Simulation summary

[SevenNet-0 (machine-learned potential)] PtPd6Cu (P4/mmm), point defect Zn_{Cu}, sublattice concentration 1/4: substitutional energy = -1.14 eV
[N12] Sc5Bi4Te (I4/m), neutral point defect V_{Sc} (next to 5 Bi and 1 Te), supercell size: 30 atoms, reference: pure elements (remark: doubtful: it includes the strain energy of another functional's geometry): formation enthalpy = 1.80 eV
[HSE06 hybrid DFT] FeCuO(100) surface (P4/nmm), 11.3 Å thin film (remark: not the ground state; doubtful: it includes the strain energy of another functional's geometry): surface formation energy = 0.97 J m⁻²
[r2SCAN meta-GGA] Ti3C2Si MAX phase, point defect Al_{Ti} (6-fold site), sublattice concentration 1/24: density of states within about 0.4 eV of the Fermi energy = 0.293 states/eV per atom
[DFT (PBEsol)] Hf2TiCrC4 (C2/m): lowest zone-center optical phonon frequency (negative if imaginary) = 152.4 1/cm
[r2SCAN meta-GGA] AuAsTe (C2/m): shortest interatomic distance d_min = 2.503 Å
[r2SCAN meta-GGA] Pd5S (P-1): length of lattice vector a = 4.295 Å, lattice parameter b = 4.988 Å, lattice parameter c = 5.357 Å, theoretical density = 10.49 g cm⁻³, average nearest-neighbor distance ⟨d_NN⟩ = 2.447 Å, average bond length from S to its 8 closest atoms = 2.523 Å
[AM05] Sc3CoCu2 (Cmmm): density of states within about 0.4 eV of the Fermi energy = 0.716 states/eV per atom, spin polarization around the Fermi energy = 0.08 %, largest atomic spin magnetic moment = 0.236 μB
[r²SCAN+SOC] NiAu7 (Fm-3m) (remark: doubtful): density of states within about 0.4 eV of the Fermi energy = 0.477 states/eV per atom
[r2SCAN meta-GGA] CsKCd2Sb2 (P-3m1), neutral point defect V_{Sb}, 24-atom supercell: average nearest-neighbor outward relaxation at the defect site = -0.134 Å, maximum host-atom displacement Δr_max = 0.134 Å
[r2SCAN meta-GGA] Sc4FeCo3(100) surface (I4/mmm), 4.3 Å thin film: surface formation energy = 1.47 J m⁻²
[DFT-LDA] Mn3Sn2S2 (R-3m), neutral point defect V_{Mn}, 28-atom supercell (remark: doubtful: the moment doesn't fit the electron count, so bands are partly filled on this k-mesh): total magnetic moment per cell = 21.12 μB, largest atomic spin magnetic moment = 2.274 μB
[r²SCAN+SOC] Ag5ZnIn (P4/mmm), neutral Zn vacancy, 28-atom cell, from the pure elements (remark: doubtful: it includes the strain energy of another functional's geometry): formation enthalpy = 0.64 eV
[DFT-LDA] Cu2HgGeS2Te2 (Fmm2), point defect Mg_{Cu}, sublattice concentration 1/8 (remark: doubtful: it includes the strain energy of another functional's geometry): substitutional energy = -1.22 eV
[r2SCAN meta-GGA] SrSnF6 (R-3), neutral point defect V_{Sr}, 32-atom supercell: average nearest-neighbor outward relaxation at the defect site = -0.024 Å, maximum host-atom displacement Δr_max = 0.140 Å
[HSE06 hybrid DFT] ZrTi2TaN4 (P2/m), O substituting for N (next to 2 Ta, 3 Ti and 1 Zr), 1 in 16: substitutional energy = -1.54 eV
[HISS] Al3PAs2(100) surface (C2), 5.9 Å thin film (remark: doubtful: it includes the strain energy of another functional's geometry): surface formation energy = 1.03 J m⁻²
[MACE-MPA-0 (machine-learned potential)] Hf3Se(100) surface (I-4), 10.8 Å thin film: surface formation energy = 1.52 J m⁻²
[PBEsol+D3(BJ)] In3Si3PTe8 (P1), closely spaced dopants (remark: doubtful: it includes the strain energy of another functional's geometry): pair association energy (negative favors association) = 0.055 eV
[DFT (PBEsol)] Ru2Ir3Zn(101) surface (P4/mmm), 13.1 Å thin film: density of states within about 0.2 eV of the Fermi energy = 0.927 states/eV per atom
[DFT (PBEsol)] Au3In2Sb (Cmcm) (remark: without LO-TO splitting): ω_max(Γ) = 178 1/cm
[r²SCAN+SOC] WMo3Cu2Al10 (Cmmm): density of states within about 0.4 eV of the Fermi energy = 0.131 states/eV per atom
[HSE06 hybrid DFT] CaInAlF6 (P312), point defect La_{Ca}, sublattice concentration 1/6: calculated largest gap near E_F = 4.250 eV, calculated gap between the highest occupied and lowest unoccupied levels = 0.765 eV, total magnetic moment per cell = 1 μB, largest atomic spin magnetic moment = 0.087 μB
[PET-OMat-S (machine-learned potential)] Sc4AgZnGa2 (R-3m), point defect Ti_{Sc} (8-fold site), sublattice concentration 1/16: substitutional energy = 0.74 eV